Calculated properties

DFT (LDA) gives the (110) facet of AgHS [Ama2, #40] (8.6 Å thick) a valence band maximum below the vacuum level of 5.52 eV.
DFT (r2SCAN) gives the (10-11) facet of BaCa2P2 [P-3m1, #164] (14.5 Å thick) a valence band maximum below the vacuum level of 3.34 eV.
DFT (PBEsol) gives the (010) facet of In2TiF6 [C2/m, #12] (15.0 Å thick) a valence band maximum below the vacuum level of 6.15 eV.
DFT (PBEsol) predicts that the (11-20) facet of RbAmO2F2 [R-3m, #166] (6.3 Å thick) has a valence band maximum below the vacuum level of 3.66 eV.
DFT (PBEsol) gives the (100) surface of AgCu2PSe4 [I-42m] (5.7 Å film) a valence band maximum below the vacuum level of 5.20 eV.
DFT (r2SCAN) gives the (010) facet of ordered In0.5Al0.5S [Ima2, #46] (4.5 Å thick) a valence band maximum below the vacuum level of 5.59 eV.
DFT (r2SCAN) gives the (010) facet of Rb2HOBr [P21/m, #11] (8.8 Å thick) a valence band maximum below the vacuum level of 4.96 eV.
r2SCAN+SOC predicts that the (010) facet of Sc2Te3 [C2/m, #12] (12.2 Å thick) has a valence band maximum below the vacuum level of 4.95 eV.